At the vdW-DF2 level, Cu3TaSe4 in I-42m shows a cell volume per atom of 24.7 Å^3/atom.
According to r2SCAN+rVV10, WTiSe3Te in P-3m1 has a cell volume per atom of 22.8 Å^3/atom.